DFT results

Cu2MgRh (P4/mmm); r²SCAN+D3(BJ); density of states within about 0.4 eV of the Fermi level 0.489 states/eV per atom
Hf8Ga2C3N3 (P-3m1); BLYP; density of states within about 0.4 eV of the Fermi level 0.243 states/eV per atom
Al2NiPtTi2 (P-6m2), neutral antisite Al on the Pt sublattice, 36 atoms/cell; HSE06 hybrid DFT; density of states within about 0.4 eV of the Fermi level 0.528 states/eV per atom
AlCaCu (Pnma); GAM; density of states within about 0.4 eV of the Fermi level 0.434 states/eV per atom
IrPb2Sn2 (Pnc2); vdW-DF2; density of states within about 0.4 eV of the Fermi level 0.601 states/eV per atom
HfN6Ta3Zr2 (P3m1); DFT (PBEsol); density of states within about 0.4 eV of the Fermi level 0.301 states/eV per atom
Ti2W5 (Fmmm), Ti-site Zr, 25% Zr doping; r2SCAN meta-GGA; density of states within about 0.4 eV of the Fermi level 0.767 states/eV per atom
Al9Cu2Pt4 (P-1), Cu-site Mn, 1/4 substitution; DFT (PBEsol); density of states within about 0.4 eV of the Fermi level 0.259 states/eV per atom
Mo4TaW3 (Pmmm), Mo-site vanadium (next to 8 W), 1/16 substitution; r2SCAN meta-GGA; density of states within about 0.4 eV of the Fermi level 0.444 states/eV per atom
Mg2Pt3Si (R-3m); DFT (PBEsol); density of states within about 0.4 eV of the Fermi level 0.264 states/eV per atom
InO4W (Cmmm); DFT (PBEsol); density of states within about 0.4 eV of the Fermi level 0.248 states/eV per atom
Ti3V8Zr (P3m1), vanadium-site Fe (site 1 of 4), 1/24 substitution; r2SCAN meta-GGA; density of states within about 0.4 eV of the Fermi level 1.671 states/eV per atom
zirconium monosulfide (P4/nmm); HSE06 hybrid DFT; density of states within about 0.4 eV of the Fermi level 0.494 states/eV per atom
Co3Ge4RuSr2 (C222), Ge-site Pb (next to 4 Co), 1/12 substitution; DFT (PBEsol) (remark: doubtful: it relaxed to a cell whose proportions differ from the given one's by over 8%); density of states within about 0.4 eV of the Fermi level 0.615 states/eV per atom
beta-tantalum heminitride, N-site O (site 2 of 2), 1/9 substitution; optPBE-vdW; density of states within about 0.4 eV of the Fermi level 0.429 states/eV per atom
In2Mg6Pt (P31m), In-site Cd, 1/12 substitution; r2SCAN meta-GGA; density of states within about 0.4 eV of the Fermi level 0.333 states/eV per atom
Al16Rh7Ti6 (Fm-3m), Ti-site Hf, 1/6 substitution; rSCAN; density of states within about 0.4 eV of the Fermi level 0.524 states/eV per atom
Ba2FeHfO6 (Fm-3m), neutral vacant O site, 30 atoms/cell; r²SCAN+rVV10; density of states within about 0.4 eV of the Fermi level 0.110 states/eV per atom; spin polarisation near the Fermi level 99.29 %; net spin moment of the cell 14 μB; largest spin moment on one atom 3.877 μB
BaIn4P4Sr3 (I4mm); r2SCAN meta-GGA; density of states within about 0.4 eV of the Fermi level 0.245 states/eV per atom; shear modulus (Hill average) 23.78 GPa; Young's modulus (Hill average) 58.62 GPa; highest zone-centre vibration of the computed cell 335.0 cm⁻¹; energy of mixing from SrInP and BaInP in the P4/nmm structure 10.89 meV/atom; Poisson's ratio (Hill average) 0.232
NbS6Se2W3 (Imm2), W-site Mo (next to 6 S), 1/6 substitution; HSEsol; density of states within about 0.4 eV of the Fermi level 0.192 states/eV per atom
Mo3S7TeZr (P3m1), neutral vacant S site (site 6 of 7), 36 atoms/cell; vdW-DF2; density of states within about 0.4 eV of the Fermi level 0.298 states/eV per atom
CuPt7 (Fm-3m), Pt-site Pb (next to 2 Cu and 10 Pt), 14.3% Pb doping; HSE06 hybrid DFT; density of states within about 0.4 eV of the Fermi level 0.550 states/eV per atom
TaNbMoP3 (Amm2), neutral Ta-on-Mo antisite, 30-atom cell; r2SCAN meta-GGA; density of states within about 0.4 eV of the Fermi level 0.287 states/eV per atom
CuIn (P63/mmc); EV93 (remark: doubtful); density of states within about 0.4 eV of the Fermi level 0.388 states/eV per atom